Calculated properties

With PBEsol, we obtain for ordered Ge₀.₂₅Si₀.₇₅O₂ (P2/m, No. 10) a heat of formation of -2.51 eV/atom. With PBE, we obtain for FeSi-type manganese silicide(001) (film 9.0 angstroms in thickness) a work function Φ of 4.24 eV.